First-principles data

r2SCAN+rVV10 run on bare (10-10) β-Si3N4, surface N atom (bonded to 2 Si, and to Zn of the adsorbate; level with the adsorbate-free surface's top heavy atom; one of 2 alike) beside intact adsorbed ZnEt2, adsorbed at a surface density of 0.76 × 10¹⁴ per cm² (remark: at best metastable, as a reacted form is lower) finished: shortest N–Si bond length = 1.64 angstrom, maximum N–Si bond length = 1.65 angstrom, interatomic distance of the N-Zn bond (substrate to adsorbate) = 2.16 angstrom
r²SCAN run on theta-alumina, Va_Al-mediated Be_Al diffusion, path: the lowest for long-range travel along one line, charge -4 (remark: the pair may not be bound; not checked against measurements) finished: migration barrier = 2.17 eV
RPBE//rev-vdW-DF2 run on reaction TaCp2N* → TaCpN* + (Cp)* on N-terminated ε-TaN(10-11) (remark: this method puts whole depositions too far uphill; an adsorbate's ring lies on the surface, and has nearly left its metal) finished: reaction energy relative to isolated adsorbed species, without coadsorbate interactions = -0.60 eV
DD-PBE0 on HSE06 geometries run on β-silicon carbide, boron atom occupying a carbon lattice site adjacent to a phosphorus atom occupying a silicon lattice site, 3C polytype, charge +1, spin 1/2, about Cs symmetry, nucleus: Si with 3 C at 1.89 Å and 1 B at 1.95 Å, 1.95 Å from the atom with the most spin (remark: probably depends on the cell's size) finished: spin density integrated over the atom's Voronoi cell = 0.001 electrons
rev-vdW-DF2//r2SCAN+rVV10 run on clean surface of amorphous HfO2, etch step *HfBr3 + HBr(g) → *HfBr3-Br + H (on 1 O), where Br is shared with Hf and Hf (HBr splitting its H-Br bond; once the site has reacted with 3 HBr), 1.19 nm² surface cell (remark: not checked against measurements; a surface atom is also pulled from its site; one patch of a glass that a learned potential made; other bonds change too; the product isn't quite the equation's) finished: product energy with respect to the separated reactants = -1.39 eV
optB88-vdW//rev-vdW-DF2 run on step Ru(acac)2(CO)2* → Ru(acac)2(CO)* + CO* on the (0001) face of ruthenium precovered by 7.5 O atoms per nm², 1.59 nm² cell, acac: acetylacetonate (remark: the same calculation in rev-vdW-DF2 missed its lab check on clean surfaces' barriers) finished: energy barrier for the surface reaction from the adsorbed initial state = 0.36 eV, transition-state destabilisation relative to the clean surface, both energies referenced to the gas (positive = less stable) = 1.15 eV
RPBE run on O vacancy near the o-HfO2(100)/a-SiO2 interface, 5.8 Å into the orthorhombic HfO2 from interface 1, total charge 0, reaction: among the atoms of the O vacancy + H2, a step that breaks Hf-H and forms Hf-H and Hf-H (remark: one path at one site in one model; a more direct path may be much lower; the start was held apart, and is no minimum; a doubtful saddle; no saddle lies above both ends; not checked against measurements) finished: barrier for the forward reaction = 0.00 eV
HSE06 run on monoclinic zirconia, germanium atom occupying a zirconium lattice site adjacent to a titanium atom occupying a zirconium lattice site, charge +1, spin 1/2, about C1 symmetry, nucleus: Ti with 7 O at 1.84 to 2.44 Å, part of the defect, 2.02 Å from the atom with the most spin (remark: transition-metal guests' couplings missed their lab check; a lower, rearranged state exists) finished: ⁴⁷Ti principal hyperfine coupling constant (smallest in magnitude) = 3.62 MHz, intermediate-magnitude principal value of the ⁴⁷Ti hyperfine tensor = 4.28 MHz, ⁴⁷Ti hyperfine matrix eigenvalue with the largest absolute value = 4.87 MHz, core spin-polarisation contribution to the ⁴⁷Ti Fermi contact term = -1.66 MHz